First-principles data

Crystal	Symmetry	System	Functional	Remark	Result
h-boron nitride	-	Va_N–Si_B, at the measured lattice, charge -1, spin 1/2, about C2 symmetry, nucleus: Si with 2 N at 1.85 to 1.86 Å and 2 B at 1.96 to 1.97 Å, part of the defect and with the most spin	r²SCAN on HSE06 geometries	the isotropic part lacks core polarization	²⁹Si isotropic hf coupling (A_xx + A_yy + A_zz)/3 -50.3 MHz; A_dip(²⁹Si) (A∥ = A_iso + 2A_dip) -46.6 MHz
Ge(100)-(2×1), with one H on each dimer atom	-	etch step (*Ge)2(*GeH)Ge(OH) + H2O(g) + H2O(g) → (*Ge)(*GeH)Ge(OH)2 + *GeH + H2O(g) (H2O breaking the Ge-Ge back bond, with a second H2O as the proton's relay), 1.28 nm² cell	rev-vdW-DF2//r²SCAN+rVV10	not checked against measurements	pre-reaction coadsorption energy of the two molecules (negative values indicate binding) -0.92 eV; relative energy of the separated products (separated reactants = 0) 0.47 eV; E(adsorbed products) − E(separated reactants) 0.01 eV; desorption energy of the gas-phase product 0.46 eV
the aqueous cleavage of the Si-C bond of SiF3-CH2Si(OH)3 (a cluster model of SiC or SiCO) by F⁻	-	3 further explicit waters, etchant at 1 mol/L, associative path	ωB97M-V/SMD//B3LYP-D4	this method missed its lab check	ΔG_RC relative to isolated reactants (T = 25 °C) 15.6 kJ/mol; relative Gibbs energy of TS1 (Si-O bond forming and H transfer, 25 °C, separated reactants taken as zero) 36.3 kJ/mol; Gibbs energy change from the separated reactants to the first intermediate (adduct) at 25 °C 9.8 kJ/mol; G_rel of TS2 (Si–F forming, 3 × H transfer, 25 °C, zero at isolated reactants) 56.7 kJ/mol; G(INT2, adduct) − G(separated reactants) at 25 °C 6.4 kJ/mol; third-transition-state Gibbs energy measured from the separated reactants, for breaking of the Si-C bond and transfer of H, 25 °C 99.8 kJ/mol
the aqueous equilibrium [Rh(H2O)6]³⁺ + C2H3O2⁻ ⇌ [Rh(C2H3O2)(H2O)5]²⁺ + H2O	-	ligand, in any protonation state: acetate	ωB97M-V/SMD//B3LYP-D4 with 12 explicit outer waters plus a DLPNO-CCSD(T) correction found without them	the same calculation in ωB97M-V/SMD missed its lab check; the method's mean absolute error on like measurements is 2.3 log units	log10 of the complex formation constant at 25 °C 7.4
antipolar orthorhombic (Pbca) HfO2 with Al on 6.25% of the cation sites and Ta on 6.25% of the cation sites	-	clamped to the polar phase's (001) plane at +2% biaxial strain, in its own lowest orientation, one quasi-random Hf28Al2Ta2O64 cell	PBEsol	not checked against measurements	shortest lattice parameter of the pseudocubic cell 4.880 angstrom; middle pseudocubic lattice parameter 5.080 angstrom; pseudocubic long-axis length 5.334 angstrom
the reaction WO2* → WO* + O* on Si-terminated tetragonal WSi2(112) precovered with 12.1 O per nm²	-	1.24 nm² cell	optB88-vdW//rev-vdW-DF2	the same calculation in rev-vdW-DF2 missed its lab check on clean surfaces' barriers; the surface itself rearranges; the layer rearranges into a higher form than its reference, and a lower one may exist; an adsorbed state may be short-lived; may include a further rebuilding of the surface; no saddle, and the path may rise further	barrier along the proposed path, relative to the adsorbed reactant 2.13 eV
one extra Au atom in 7% F fluorosilicate glass (SiOF)	-	charge +1, Fermi level at mid-gap, mean over cells' lowest sites	PBEsol on r²SCAN geometries	not checked against measurements; the glass is a bond-switching model	heat of solution relative to bulk Au 3.27 eV; solution energy relative to a free gold atom -0.46 eV
wurtzite AlN	P63mc	Si on Al's site next to Zn on Al's site, in its lowest form at each charge	HSE06	not checked against measurements	(+1/0) charge transition level above the VBM at -1.5% hydrostatic volume change 0.433 eV; (+1/0) charge transition level above the VBM at +1.5% hydrostatic volume change 0.446 eV; defect level E(+1/0) − E_v, (001) biaxial strain of -2% 0.480 eV; defect level E(+1/0) − E_v, (001) biaxial strain of +2% 0.368 eV; CTL (+1/0) from the valence band edge at -1% strain, [100] uniaxial loading, most favourable orientation 0.452 eV; CTL (+1/0) from the valence band edge at +1% strain, [100] uniaxial loading, most favourable orientation 0.423 eV